HfO2 (hafnium oxide) (#29), V_{O}–Si_{Hf} complex, charge -1, spin 1/2, on the O site with 3 Hf at a mean 2.10 Å, about C1 symmetry, nucleus: Si with 2 O at 1.74 to 1.75 Å, part of the defect and with the most spin by PBEsol on HSE06 geometries (remark: the electron may be partly the host's own) → net spin on the atom (in its Voronoi cell) 0.443 electrons
rutile (TiO2), Mo_{Ti} defect, charge 0, spin 1, about C2h symmetry, nucleus: Mo with 6 O at 1.97 to 2.05 Å, part of the defect and with the most spin by r2SCAN on HSE06 geometries → net spin on the atom (in its Voronoi cell) 1.390 electrons